formula, system, theory, remark, result
amorphous InGaZnO4 with a low mass density of 5.24 g cm⁻³, "O atom (bonded to 2 In and 1 Zn; 3.51 Å from the defect) at an O vacancy (charge 0; the missing O was bonded to 1 In, 1 Ga and 1 Zn; nearest metals In at 1.4 Å, Ga at 1.4 Å, Zn at 2.6 Å, Zn at 3.4 Å and Zn at 3.5 Å)", r2SCAN, not checked against measurements; a learned potential made the glass; with the core hole its sign may differ, "initial-state O 1s binding energy relative to the average for oxygen in the defect-free film -0.08 eV; ΔEB(O 1s, initial state) with respect to the same site in the defect-free cell 0.18 eV"
a-In–Ga–Zn–O with cation ratio In:Ga:Zn = 4:1:1, "O atom (bonded to 4 In; 3.11 Å from the defect) at an O vacancy (charge +2; the missing O was bonded to 4 In; nearest metals In at 2.2 Å, In at 2.2 Å, In at 2.7 Å, In at 3.4 Å and In at 3.7 Å)", r2SCAN, "not checked against measurements; a learned potential made the glass; includes a lasting rearrangement of the glass; without the cell's charged background, about 0.2 eV higher per unit of positive charge; with the core hole its sign may differ", "initial-state O 1s binding energy relative to the average for oxygen in the defect-free film 0.47 eV; ΔEB(O 1s, initial state) with respect to the same site in the defect-free cell -0.25 eV"
a-In–Ga–Zn–O with cation ratio In:Ga:Zn = 1:3:2, "O atom (bonded to 2 Ga and 1 Zn; 3.09 Å from the defect) at an O vacancy (charge +2; the missing O was bonded to 2 In and 1 Ga; nearest metals Ga at 2.0 Å, Ga at 2.4 Å, In at 2.4 Å, In at 3.0 Å and Ga at 3.0 Å)", r2SCAN, "not checked against measurements; a learned potential made the glass; includes a lasting rearrangement of the glass; without the cell's charged background, about 0.2 eV higher per unit of positive charge; with the core hole its sign may differ", "initial-state O 1s binding energy relative to the average for oxygen in the defect-free film 0.54 eV; ΔEB(O 1s, initial state) with respect to the same site in the defect-free cell 0.20 eV"
amorphous oxide of Ga and Zn in the atomic ratio 5:1, "O atom (bonded to 3 Ga; 3.29 Å from the defect) at an O vacancy holding one H (charge -1; as H on metal; the missing O was bonded to 2 Ga and 1 Zn; nearest metals Ga at 1.2 Å, Ga at 1.8 Å, Zn at 2.5 Å, Ga at 3.3 Å and Ga at 3.3 Å)", r2SCAN, "not checked against measurements; a learned potential made the glass; metals trap two of the electrons, and in HSE06 such forms are almost never as stable as charge +1; without the cell's charged background, about 0.2 eV higher per unit of positive charge; with the core hole its sign may differ", "initial-state O 1s binding energy relative to the average for oxygen in the defect-free film -0.15 eV; ΔEB(O 1s, initial state) with respect to the same site in the defect-free cell -0.35 eV"
a-In–Ga–Zn–O with cation ratio In:Ga:Zn = 2:1:1, "O atom (bonded to 2 In and 2 Zn; 2.74 Å from the defect) at an O vacancy (charge +2; the missing O was bonded to 2 In and 1 Zn; nearest metals In at 2.2 Å, Zn at 2.4 Å, In at 2.4 Å, In at 3.1 Å and Zn at 3.2 Å)", r2SCAN, "not checked against measurements; a learned potential made the glass; without the cell's charged background, about 0.2 eV higher per unit of positive charge; with the core hole its sign may differ", "initial-state O 1s binding energy relative to the average for oxygen in the defect-free film 0.40 eV; ΔEB(O 1s, initial state) with respect to the same site in the defect-free cell -0.08 eV"
a-In–Ga–Zn–O with cation ratio In:Ga:Zn = 3:1:2, "O atom (bonded to 2 Ga and 1 Zn; 3.80 Å from the defect) at interstitial H (charge +1; as a hydroxyl; nearest metals In at 2.6 Å, In at 2.7 Å, Ga at 2.9 Å, In at 3.0 Å and Ga at 3.1 Å)", r2SCAN, "not checked against measurements; a learned potential made the glass; without the cell's charged background, about 0.2 eV higher per unit of positive charge; with the core hole its sign may differ", "initial-state O 1s binding energy relative to the average for oxygen in the defect-free film 0.42 eV; ΔEB(O 1s, initial state) with respect to the same site in the defect-free cell 0.01 eV"
amorphous In-Ga-Zn oxide (In:Ga:Zn = 3:2:1), "O atom (bonded to 1 In, 1 Ga and 2 Zn; 3.61 Å from the defect) at interstitial H (charge -1; as H on metal; nearest metals Zn at 1.8 Å, In at 1.9 Å, Ga at 2.9 Å, Zn at 3.1 Å and In at 3.1 Å)", r2SCAN, "not checked against measurements; a learned potential made the glass; usually not the lowest form at this charge; without the cell's charged background, about 0.2 eV higher per unit of positive charge; with the core hole its sign may differ", "initial-state O 1s binding energy relative to the average for oxygen in the defect-free film -0.18 eV; ΔEB(O 1s, initial state) with respect to the same site in the defect-free cell -0.10 eV"
a-In–Ga–Zn–O with cation ratio In:Ga:Zn = 3:1:1, "O atom (bonded to 4 In; 2.65 Å from the defect) at an O vacancy holding two H (charge +2; as one H on metal and a hydroxyl; the missing O was bonded to 1 In and 3 Zn; nearest metals In at 2.0 Å, Zn at 2.1 Å, Zn at 2.3 Å, Zn at 2.8 Å and Zn at 3.1 Å)", r2SCAN, "not checked against measurements; a learned potential made the glass; without the cell's charged background, about 0.2 eV higher per unit of positive charge; with the core hole its sign may differ", "initial-state O 1s binding energy relative to the average for oxygen in the defect-free film 0.52 eV; ΔEB(O 1s, initial state) with respect to the same site in the defect-free cell 0.16 eV"
non-crystalline Ga2O3, "O atom (bonded to 3 Ga; 2.92 Å from the defect) at an O vacancy (charge 0; the missing O was bonded to 3 Ga; nearest metals Ga at 1.2 Å, Ga at 1.9 Å, Ga at 2.5 Å, Ga at 3.3 Å and Ga at 3.4 Å)", r2SCAN, not checked against measurements; a learned potential made the glass; includes a lasting rearrangement of the glass; with the core hole its sign may differ, "initial-state O 1s binding energy relative to the average for oxygen in the defect-free film 0.05 eV; ΔEB(O 1s, initial state) with respect to the same site in the defect-free cell -0.03 eV"
amorphous In-Ga-Zn oxide (In:Ga:Zn = 4:2:3), "O atom (bonded to 3 In and 1 Zn; 3.66 Å from the defect) at interstitial H (charge -1; as H on metal; nearest metals In at 1.8 Å, In at 2.2 Å, Zn at 2.4 Å, In at 2.5 Å and In at 3.1 Å)", r2SCAN, "not checked against measurements; a learned potential made the glass; usually not the lowest form at this charge; without the cell's charged background, about 0.2 eV higher per unit of positive charge; with the core hole its sign may differ", "initial-state O 1s binding energy relative to the average for oxygen in the defect-free film -0.03 eV; ΔEB(O 1s, initial state) with respect to the same site in the defect-free cell -0.03 eV"
amorphous In-Zn oxide (In:Zn = 1:1), "O atom (bonded to 3 In and 1 Zn; 2.91 Å from the defect) at interstitial H (charge +1; as a hydroxyl; nearest metals In at 2.6 Å, In at 2.6 Å, In at 2.7 Å, In at 2.8 Å and In at 2.8 Å)", r2SCAN, "not checked against measurements; a learned potential made the glass; includes a lasting rearrangement of the glass; without the cell's charged background, about 0.2 eV higher per unit of positive charge; with the core hole its sign may differ", "initial-state O 1s binding energy relative to the average for oxygen in the defect-free film 0.05 eV; ΔEB(O 1s, initial state) with respect to the same site in the defect-free cell 0.12 eV"
amorphous In-Ga oxide (In:Ga = 1:1), "O atom (bonded to 1 In and 2 Ga; 2.54 Å from the defect) at an O vacancy holding one H (charge +1; as H on metal; the missing O was bonded to 1 In and 2 Ga; nearest metals Ga at 1.7 Å, In at 2.2 Å, Ga at 2.8 Å, In at 3.4 Å and Ga at 3.6 Å)", r2SCAN, "not checked against measurements; a learned potential made the glass; includes a lasting rearrangement of the glass; without the cell's charged background, about 0.2 eV higher per unit of positive charge; with the core hole its sign may differ", "initial-state O 1s binding energy relative to the average for oxygen in the defect-free film 0.49 eV; ΔEB(O 1s, initial state) with respect to the same site in the defect-free cell 0.04 eV"
a-In–Ga–Zn–O with cation ratio In:Ga:Zn = 5:1:6, "O atom (neighbours Ga at 1.86 Å (which has 4 O), Zn at 1.99 Å (4 O), Zn at 2.05 Å (4 O), Zn at 2.14 Å (4 O)), pristine structure from quench run 3", r2SCAN, not checked against measurements; a learned potential made the glass, initial-state O 1s binding energy relative to the average for oxygen in the defect-free film 0.88 eV